Simulation summary

rev-vdW-DF2 run on Sc_Mo defect 1.4 Å below the Mo(100) surface (remark: this method missed its lab check on pure metals) finished: E_sub (Sc replacing Mo, solid Sc and Mo as references) = 0.19 eV, energy of the impurity at this site relative to the same kind of site 4.6 Å deep (negative means more stable here) = -0.13 eV